## Y11Ir4Zn9 in Cmmm, no. 65
r²SCAN results
mean Bader charge (Y): 1.54 e
mean Bader charge (Ir): -1.95 e
mean Bader charge (Zn): -1.02 e

## LiGdW2O8 in P2/c, no. 13
r²SCAN results
mean Bader charge (Li): 0.92 e
mean Bader charge (Gd): 2.27 e
mean Bader charge (W): 3.09 e
mean Bader charge (O): -1.17 e

## Y2TiNi4Ge3 in P-4m2, no. 115
r²SCAN results
mean Bader charge (Y): 1.71 e
mean Bader charge (Ti): 1.21 e
mean Bader charge (Ni): -0.68 e
mean Bader charge (Ge): -0.63 e

## LaScGe in P4/nmm, no. 129
r²SCAN results
mean Bader charge (La): 1.13 e
mean Bader charge (Sc): 1.22 e
mean Bader charge (Ge): -2.35 e

## ThRhGa in P-62m, no. 189
r²SCAN results
mean Bader charge (Th): 1.60 e
mean Bader charge (Rh): -1.42 e
mean Bader charge (Ga): -0.18 e

## Sc2Fe6Ge3 in P-62m, no. 189
r²SCAN results
mean Bader charge (Sc): 1.58 e
mean Bader charge (Fe): -0.02 e
mean Bader charge (Ge): -1.02 e

## C7H14ClNO2 in P21/m
r2SCAN+rVV10 results
mean Bader charge (C): 0.29 e
mean Bader charge (H): 0.16 e
mean Bader charge (O): -1.23 e
mean Bader charge (N): -1.12 e
mean Bader charge (Cl): -0.76 e

## C9H17NO6 in P2_1, no. 4
r2SCAN+rVV10 results
mean Bader charge (C): 0.56 e
mean Bader charge (H): 0.21 e
mean Bader charge (O): -1.24 e
mean Bader charge (N): -1.10 e

## Y4Ni2In5 in P2/m
r²SCAN results
mean Bader charge (Y): 1.54 e
mean Bader charge (Ni): -1.30 e
mean Bader charge (In): -0.72 e

## Cs2LiGaP2 in Ibam, no. 72
r2SCAN+rVV10 results
mean Bader charge (Cs): 0.69 e
mean Bader charge (Li): 0.87 e
mean Bader charge (Ga): 0.78 e
mean Bader charge (P): -1.51 e

## DyNi3Al9 in R32, no. 155
r²SCAN results
mean Bader charge (Dy): 1.36 e
mean Bader charge (Ni): -3.81 e
mean Bader charge (Al): 1.18 e

## ZrZnGaAl in Pmmm
r²SCAN results
mean Bader charge (Zr): 1.11 e
mean Bader charge (Zn): -0.52 e
mean Bader charge (Ga): -0.79 e
mean Bader charge (Al): 0.20 e

## Tl2HgPaBr6 in P1, no. 1
r2SCAN+rVV10 results
mean Bader charge (Tl): 0.68 e
mean Bader charge (Hg): 0.04 e
mean Bader charge (Pa): 2.31 e
mean Bader charge (Br): -0.62 e

## ScAu3Al7 in R-3c
r²SCAN results
mean Bader charge (Sc): 1.60 e
mean Bader charge (Au): -3.84 e
mean Bader charge (Al): 1.42 e

## Na4YPu3S8 in R-3m, no. 166
r²SCAN results
mean Bader charge (Na): 0.87 e
mean Bader charge (Y): 2.03 e
mean Bader charge (Pu): 1.81 e
mean Bader charge (S): -1.37 e

## Gd2BiAuO6 in P-1, no. 2
r²SCAN results
mean Bader charge (Gd): 2.15 e
mean Bader charge (Bi): 1.97 e
mean Bader charge (Au): 1.11 e
mean Bader charge (O): -1.23 e